[MS-B86bl] orthorhombic Ta4Co3Ir3Al6 (space group No. 42), ordering with Fmm2 symmetry, 75% of pairs unlike: density of states within about 0.4 eV of the Fermi energy = 0.672 states/eV per atom, spin polarisation in the vicinity of the Fermi level = -7.41 %, largest on-site spin moment = 1.570 μB
[DFT (PBEsol)] monoclinic Ta2Nb4As3Bi3 (space group No. 8), biaxially strained by +3% in the (100) plane: density of states within about 0.4 eV of the Fermi energy = 0.420 states/eV per atom, ΔE vs. the undeformed cell = 25.78 meV atom⁻¹, ⟨σ∥⟩ (tension positive) = 6.854 GPa
[BLYP] tetragonal V2FePt9 (space group No. 123): density of states within about 0.4 eV of the Fermi energy = 1.167 states/eV per atom, spin polarisation in the vicinity of the Fermi level = 13.68 %, largest on-site spin moment = 3.194 μB
[r²SCAN+SOC] Cu9Hg2Ge (space group P4/mmm), on the lattice of Cu9Zn2Ge: density of states within about 0.4 eV of the Fermi energy = 0.237 states/eV per atom
[DFT (r2SCAN)] Ba2CuFeO3S (space group P4/nmm), -3.6% biaxial strain in the (100) plane, other dimensions held: density of states within about 0.4 eV of the Fermi energy = 0.140 states/eV per atom, spin polarisation in the vicinity of the Fermi level = -47.44 %, largest on-site spin moment = 3.946 μB, ΔE vs. the undeformed cell = 30.64 meV atom⁻¹, ⟨σ∥⟩ (tension positive) = -8.647 GPa
[DFT (PBEsol)] tetragonal Ni9ZnSb2 (space group No. 123): density of states within about 0.4 eV of the Fermi energy = 0.825 states/eV per atom, spin polarisation in the vicinity of the Fermi level = -6.88 %, isotropic shear modulus μ (Hill approximation) = 85.87 GPa, E_VRH = 224.8 GPa, C11 = 289.4 GPa, C12 = 142.5 GPa
[rVV10] triclinic C4N5S3 (space group No. 2), pressurized to 6 GPa: density of states within about 0.4 eV of the Fermi energy = 0.142 states/eV per atom
[r²SCAN+rVV10] monoclinic Ag2Sb2MnSe6 (space group No. 12): density of states within about 0.4 eV of the Fermi energy = 0.374 states/eV per atom, spin polarisation in the vicinity of the Fermi level = 35.77 %, largest on-site spin moment = 4.272 μB
[DFT-LDA] orthorhombic BaCu4Se3 (space group No. 63), +3% (100) biaxial strain, out-of-plane dimension fixed: density of states within about 0.4 eV of the Fermi energy = 0.081 states/eV per atom
[r²SCAN+SOC] cubic AuPAs (space group No. 198): density of states within about 0.4 eV of the Fermi energy = 0.423 states/eV per atom
[DFT (r2SCAN)] orthorhombic Au7Cu2In2 (space group No. 71), same cell size and shape as Au7Ag2In2: density of states within about 0.4 eV of the Fermi energy = 0.307 states/eV per atom
[BEEF-vdW] orthorhombic Hf7AlC2N2 (space group No. 25): density of states within about 0.4 eV of the Fermi energy = 0.492 states/eV per atom
[DFT (PBEsol)] hexagonal Sc3SnN2 (space group No. 194): density of states within about 0.4 eV of the Fermi energy = 0.248 states/eV per atom, isotropic shear modulus μ (Hill approximation) = 99.89 GPa, E_VRH = 241.4 GPa, C11 = 287.7 GPa, C12 = 74.68 GPa, C13 = 63.18 GPa
[DFT (PBEsol)] cubic Ni4CuSe8 (space group No. 216): density of states within about 0.4 eV of the Fermi energy = 0.596 states/eV per atom
[AM05] rhombohedral Ti3Nb2V2N7 (space group No. 160), pressurized to 5 GPa: density of states within about 0.4 eV of the Fermi energy = 0.565 states/eV per atom
[mBEEF] RhCo3Ni2Pt6 (space group I4/mmm): density of states within about 0.4 eV of the Fermi energy = 0.853 states/eV per atom, spin polarisation in the vicinity of the Fermi level = -33.34 %, largest on-site spin moment = 2.193 μB